Simulation summary

AlBP2 (space group Pmn21), (100) surface, 15.5 Å film; HISS; computed VBM–CBM gap 2.23 eV
monoclinic Ti3Ta2C4 (space group C2/m, monoclinic), (001) face, film thickness 6.5 Å; r²SCAN; electronic DOS in a window of about ±0.2 eV centered on the Fermi energy 0.668 states/eV per atom
FrICl2 (space group R-3m), (11-20) surface, 9.5 Å film; HSE; electron affinity 3.24 eV
tetragonal Y2RuNi (space group P4/mmm, tetragonal), (110) face, film thickness 4.7 Å; DFT-LDA (remark: doubtful: it includes the strain energy of another functional's geometry); specific surface energy 1.60 J/m^2
orthorhombic CuCrSnSe4 (space group Imma, orthorhombic); GGA-PBEsol (remark: doubtful: it includes the strain energy of another functional's geometry); E_form -0.37 eV atom⁻¹
BeZn3Se4 (space group P-43m); vdW-DF3-opt1; computed maximum bandgap in the neighbourhood of the Fermi energy 1.781 eV; computed energy separation between the highest filled and lowest empty states 1.781 eV
BaI4 (space group P-1), (100) surface, 17.2 Å film; MS1; electron affinity 4.30 eV
tetragonal Rh8Al (space group I4/mmm, tetragonal), (110) face, film thickness 17.0 Å; r²SCAN; specific surface energy 2.37 J/m^2
tetragonal Zn2SiGeP4 (space group I-4, tetragonal); MACE-MPA-0 (machine-learned potential); E_form -0.28 eV atom⁻¹
orthorhombic AgCuIn4 (space group Cccm, orthorhombic), neutral In_Ag, 36-atom host supercell; r²SCAN; electronic DOS in a window of about ±0.4 eV centered on the Fermi energy 0.349 states/eV per atom
monoclinic RbKTeBr4I2 (space group Cm, monoclinic); HSE; crystallographic density Dx 3.790 g/cm^3; avg. NN distance rNN 2.938 Å; average distance from K to its 5 nearest neighbors 3.526 Å; average distance from Rb to its 5 nearest neighbors 3.614 Å
monoclinic Y6Te3Se2 (space group C2/m, monoclinic), neutral Va_Y (next to 3 Se and 3 Te), 33-atom host supercell; HSE; electronic DOS in a window of about ±0.4 eV centered on the Fermi energy 0.500 states/eV per atom
GdCu2In, (110) film, thickness ~9 Å, Lu replacing the outermost Gd atoms; HSE; computed VBM–CBM gap 0.00 eV
UCu4Al8 (space group I4/mmm), neutral B interstitial, 26-atom cell, from the pure elements; GGA-PBEsol; energy of formation 1.02 eV
LaO (space group I-43m), (001) surface, 11.1 Å film; r²SCAN+D3(BJ)-ATM; specific surface energy 0.69 J/m^2
Zr3Pt2AuAl3 (space group P31m), Pd substituting for Pt, 1 in 6; GGA-PBEsol; electronic DOS in a window of about ±0.4 eV centered on the Fermi energy 0.533 states/eV per atom